Simulation summary

Task: estimate the r²SCAN result for NiCuAl (#74) (at the lattice parameters of TiCuAl) (remark: without LO-TO splitting).
Answer: highest-frequency Γ mode without LO–TO splitting 503 cm⁻¹

Task: estimate the r2SCAN+D3(BJ) result for Be4Zn4S5Se3 (#160) (remark: doubtful: it includes the strain energy of another functional's geometry).
Answer: enthalpy of formation -0.99 eV/atom

Q: What does r²SCAN give for Mg2HgZn2Te5 (#160)?
A: The lowest zone-center optical phonon frequency (negative if imaginary) is 18.01 cm⁻¹.

Task: estimate the LDA result for Hf2NbTe6 (#162) (remark: doubtful: it includes the strain energy of another functional's geometry).
Answer: enthalpy of formation -0.64 eV/atom